{"compound": "Sb6TeSe3", "space_group": "Pm", "method": "SG4", "volume [A^3/atom]": 27.3}